DFT results

intermetallic Y2CuAl (space group P4/mmm) / DFT-r2SCAN / formation energy from the elements: -0.3 eV per atom
intermetallic Ti5Ta4W2 (space group P-1) / DFT-r2SCAN / formation energy from the elements: 0.0 eV per atom
strontium rhodium tin arsenide (SrRh2SnAs) (space group P4/nmm) / DFT-r2SCAN / formation energy from the elements: -0.8 eV per atom
C6H3ClF5N (space group P-1) / r²SCAN+rVV10 / formation energy from the elements: -0.7 eV per atom
intermetallic CoAu3Sn6 (space group P21/c) / DFT-r2SCAN / formation energy from the elements: 0.0 eV per atom
intermetallic Ca2Rh2Ga3Sn (space group Cm) / DFT-r2SCAN / formation energy from the elements: -0.7 eV per atom
Rb3TeF7 (space group P4/mbm) / DFT-r2SCAN / formation energy from the elements: -2.6 eV per atom
yttrium zirconium phosphide (YZrP2) (space group P4/mmm) / DFT-r2SCAN / formation energy from the elements: -1.6 eV per atom